At the rev-vdW-DF2 level, gaseous Al2(tmeda)(Me)6 (from the crystal structure (P21/c, Z = 2, primitive cell)) shows a lowest harmonic wavenumber of 12 cm-1.
At the rev-vdW-DF2 level, gaseous Ga(hfac)(Me)2 (from the crystal with space group I41/a, 8 formula units per primitive cell, hypothetical packing copied from the In analogue, an ordered model of a disordered crystal) shows a lowest harmonic wavenumber of 14 cm-1.
At the rev-vdW-DF2 level, gaseous C12H27S3Sb (SMILES CC(C)(C)[S][Sb]([S]C(C)(C)C)[S]C(C)(C)C) (from the crystal with space group P63, 2 formula units per primitive cell, an ordered model of a disordered crystal) shows a lowest harmonic wavenumber of 21 cm-1.